Simulation summary

Task: estimate the WC result for CsPbBr3 (Cmcm) (remark: doubtful: it includes the strain energy of another functional's geometry).
Answer: formation energy per atom -1.62 eV atom⁻¹

Q: What does OFR2 give for CeIn3Sc2 (#123) (remark: doubtful: it includes the strain energy of another functional's geometry)?
A: The formation energy per atom is -0.47 eV atom⁻¹.